{"formula": "dissociative electron attachment to gas-phase LaCl2I yielding I⁻ and LaCl2", "xc": "ωB97M-V//ωB97X-D3(BJ)", "remark": "not checked against measurements", "thermodynamic threshold energy at 0 K [eV]": 0.94}
{"formula": "the gas-phase dissociative electron attachment e⁻ + SiEtCl2 → SiCl2⁻ + C2H5", "xc": "CCSD(T)//ωB97X-D3(BJ)", "remark": "not checked against measurements", "thermodynamic threshold energy at 0 K [eV]": 0.71}
{"formula": "gas-phase ion-pair formation e⁻ + SnCl2(NEtMe) → SnCl(NEtMe)⁺ + Cl⁻ + e⁻", "xc": "PBE0-D3(BJ)//ωB97X-D3(BJ)", "remark": "not checked against measurements", "thermodynamic threshold energy at 0 K [eV]": 6.44}
{"formula": "gas-phase dissociative electron attachment e⁻ + Mo(vinyl)F5 → MoF5⁻ + C2H3", "xc": "B2GP-PLYP-D3(BJ)//ωB97X-D3(BJ)", "remark": "not checked against measurements", "thermodynamic threshold energy at 0 K [eV]": -1.77}
{"formula": "gas-phase ion-pair formation e⁻ + MoO(acac)2 → Mo(acac)2⁺ + O⁻ + e⁻", "case": "acac: acetylacetonato", "xc": "PBE0-D3(BJ)//ωB97X-D3(BJ)", "remark": "not checked against measurements", "thermodynamic threshold energy at 0 K [eV]": 10.20}
{"formula": "the gas-phase dissociative electron attachment e⁻ + Ir(acac)(CO)2 → Ir(acac)(CO)⁻ + CO", "case": "acac: acetylacetonato", "xc": "PBE0-D3(BJ)//ωB97X-D3(BJ)", "remark": "not checked against measurements", "thermodynamic threshold energy at 0 K [eV]": 1.54}
{"formula": "the gas-phase dissociative ionization e⁻ + IrH2Cl → IrH2 + Cl⁺ + 2 e⁻", "xc": "ωB97M-V//ωB97X-D3(BJ)", "remark": "not checked against measurements", "thermodynamic threshold energy at 0 K [eV]": 16.40}
{"formula": "gas-phase DEA channel B(OH)2 + e⁻ → B(OH) + OH⁻", "xc": "PBE0-D3(BJ)//ωB97X-D3(BJ)", "remark": "not checked against measurements", "thermodynamic threshold energy at 0 K [eV]": 2.80}
{"formula": "gas-phase dissociative ionization e⁻ + Rh(EtCp)(cod) → Rh(EtCp)⁺ + cod + 2 e⁻", "case": "cod: 1,5-cyclooctadiene", "xc": "ωB97M-V//ωB97X-D3(BJ)", "remark": "not checked against measurements", "thermodynamic threshold energy at 0 K [eV]": 9.75}
{"formula": "gas-phase dissociative electron attachment e⁻ + SiH3(tBu) → SiH3⁻ + tBu", "xc": "CCSD(T)//ωB97X-D3(BJ)", "remark": "not checked against measurements", "thermodynamic threshold energy at 0 K [eV]": 2.00}
{"formula": "the gas-phase dissociative electron attachment e⁻ + PdCp(NH2) → PdCp + NH2⁻", "xc": "B2GP-PLYP-D3(BJ)//ωB97X-D3(BJ)", "remark": "not checked against measurements; a structure keeps a stray imaginary mode", "thermodynamic threshold energy at 0 K [eV]": 1.80}
{"formula": "gas-phase dissociative electron attachment e⁻ + VCl3(OEt) → VCl2(OEt)⁻ + Cl", "xc": "r2SCAN-D4//ωB97X-D3(BJ)", "remark": "not checked against measurements", "thermodynamic threshold energy at 0 K [eV]": 1.76}
{"formula": "the gas-phase ion-pair formation e⁻ + NbOBr3 → NbOBr2⁺ + Br⁻ + e⁻", "xc": "PBE0-D3(BJ)//ωB97X-D3(BJ)", "remark": "not checked against measurements", "thermodynamic threshold energy at 0 K [eV]": 9.00}
{"formula": "dissociative electron attachment to gas-phase CCl3O yielding COCl2⁻ + Cl", "case": "parent molecule: trichloromethoxy radical", "xc": "PBE0-D3(BJ)//ωB97X-D3(BJ)", "remark": "not checked against measurements", "thermodynamic threshold energy at 0 K [eV]": -1.72}
{"formula": "dissociative electron attachment to gas-phase MoI2 yielding I⁻ and MoI", "xc": "r2SCAN-D4//ωB97X-D3(BJ)", "remark": "not checked against measurements", "thermodynamic threshold energy at 0 K [eV]": -0.38}
{"formula": "gas-phase ion-pair dissociation e⁻ + WO2S → WOS⁺ + O⁻ + e⁻", "xc": "CCSD(T)//ωB97X-D3(BJ)", "remark": "not checked against measurements", "thermodynamic threshold energy at 0 K [eV]": 13.25}